amorphous InGaZnO4 (cooled at 3 K/ps), In atom (neighbours O at 2.09, 2.11, 2.13, 2.18 and 2.23 Å; nearest metal Zn at 2.97 Å; 2.16 Å from the defect) at an O vacancy holding one H (charge 0; as H on metal; the missing O was bonded to 3 In; nearest metals In at 2.1 Å, In at 2.1 Å, In at 2.2 Å, Zn at 2.9 Å and Ga at 3.5 Å)
functional: LAK on r2SCAN geometries
remark: a learned potential made the glass; it may ionize in a larger cell; this form is never the stable one in HSE06
s-orbital spin population in the atom's PAW sphere: 0.030 electrons
p spin population ρp inside the atom's PAW sphere: 0.029 electrons
local d spin magnetization in the PAW sphere: 0.008 electrons

CO adsorbed on α-cristobalite SiO2(101) with a mixed termination of 2.4 trimethylsiloxy and 2.4 OH nm⁻², coverage 0.61 per nm², intact
functional: r2SCAN+rVV10
remark: one of several forms of this termination
surface deformation energy: 0.04 eV
adsorbate strain energy (distortion/interaction analysis): 0.00 eV
ΔE_int of the deformed adsorbate and slab: -0.32 eV
nonlocal correlation contribution to the adsorption energy (dispersion): -0.14 eV
zero-point energy change upon adsorption (ΔZPE): 0.04 eV
highest normal-mode wavenumber of the adsorbate in the harmonic approximation: 2202 cm⁻¹